When triclinic Ca2Ru7O18 (#2) is calculated with r²SCAN, the shear modulus is 57.3 GPa, the E is 149 GPa, the lateral contraction ratio ν is 0.30, the ρ is 5.75 g/cc, the bulk modulus is 123 GPa and the universal anisotropy index A^U is 1.6.
When tetragonal Ca5InSn4 (#123) is calculated with r²SCAN, the shear modulus is 28.4 GPa, the E is 69.6 GPa, the lateral contraction ratio ν is 0.22, the ρ is 4.74 g/cc, the bulk modulus is 41.4 GPa and the universal anisotropy index A^U is 0.08.
We ran r²SCAN+rVV10 on monoclinic C10H7N5O2 (#9) and found that its shear modulus is 6.4 GPa, its E is 16.5 GPa, its lateral contraction ratio ν is 0.30, its ρ is 1.57 g/cc, its bulk modulus is 12.6 GPa and its universal anisotropy index A^U is 2.2.
When triclinic C7H7NO5U (#2) is calculated with r²SCAN+rVV10, the shear modulus is 10.9 GPa, the E is 27.3 GPa, the lateral contraction ratio ν is 0.26, the ρ is 3.27 g/cc, the bulk modulus is 16.4 GPa and the universal anisotropy index A^U is 2.7.
When Ca2Ni12As7 (P-6) is calculated with r²SCAN, the shear modulus is 45.0 GPa, the E is 122 GPa, the lateral contraction ratio ν is 0.36, the ρ is 7.59 g/cc, the bulk modulus is 143 GPa and the universal anisotropy index A^U is 0.26.
We ran r²SCAN on hexagonal Zr2NiAl3 (#194) and found that its shear modulus is 89.5 GPa, its E is 218 GPa, its lateral contraction ratio ν is 0.22, its ρ is 5.38 g/cc, its bulk modulus is 130 GPa and its universal anisotropy index A^U is 0.01.
We ran r²SCAN on tetragonal HfPtAl5 (#123) and found that its shear modulus is 64.8 GPa, its E is 166 GPa, its lateral contraction ratio ν is 0.28, its ρ is 7.09 g/cc, its bulk modulus is 125 GPa and its universal anisotropy index A^U is 0.20.
We ran r²SCAN on Nb2MnSi3 (P63/mmc) and found that its shear modulus is 130 GPa, its E is 324 GPa, its lateral contraction ratio ν is 0.24, its ρ is 6.72 g/cc, its bulk modulus is 211 GPa and its universal anisotropy index A^U is 0.11.
When tetragonal ZnAl2 (#139) is calculated with r²SCAN, the shear modulus is 36.1 GPa, the E is 95.6 GPa, the lateral contraction ratio ν is 0.32, the ρ is 4.27 g/cc, the bulk modulus is 90.8 GPa and the universal anisotropy index A^U is 0.06.
When monoclinic InV(PO4)2 (#12) is calculated with r²SCAN+U, the shear modulus is 63.4 GPa, the E is 160 GPa, the lateral contraction ratio ν is 0.26, the ρ is 4.30 g/cc, the bulk modulus is 102 GPa and the universal anisotropy index A^U is 0.41.
When monoclinic SrIrAl11 (#12) is calculated with r²SCAN, the shear modulus is 47.2 GPa, the E is 120 GPa, the lateral contraction ratio ν is 0.27, the ρ is 4.26 g/cc, the bulk modulus is 85.8 GPa and the universal anisotropy index A^U is 0.50.
When tetragonal TlCuSe (#129) is calculated with r²SCAN+rVV10, the shear modulus is 7.4 GPa, the E is 20.8 GPa, the lateral contraction ratio ν is 0.40, the ρ is 8.61 g/cc, the bulk modulus is 35.4 GPa and the universal anisotropy index A^U is 4.2.
When rhombohedral MgRh3In3 (#166) is calculated with r²SCAN, the shear modulus is 56.4 GPa, the E is 148 GPa, the lateral contraction ratio ν is 0.31, the ρ is 8.92 g/cc, the bulk modulus is 132 GPa and the universal anisotropy index A^U is 0.67.
When tetragonal Rh4Zn2GaGe (#123) is calculated with r²SCAN, the shear modulus is 90.8 GPa, the E is 238 GPa, the lateral contraction ratio ν is 0.31, the ρ is 10.6 g/cc, the bulk modulus is 212 GPa and the universal anisotropy index A^U is 0.01.
When orthorhombic LaCo2In5 (#71) is calculated with r²SCAN, the shear modulus is 34.7 GPa, the E is 89.0 GPa, the lateral contraction ratio ν is 0.28, the ρ is 7.92 g/cc, the bulk modulus is 68.3 GPa and the universal anisotropy index A^U is 0.33.
When orthorhombic V2Co3Pt3 (#47) is calculated with r²SCAN, the shear modulus is 122 GPa, the E is 304 GPa, the lateral contraction ratio ν is 0.25, the ρ is 13.7 g/cc, the bulk modulus is 200 GPa and the universal anisotropy index A^U is 0.69.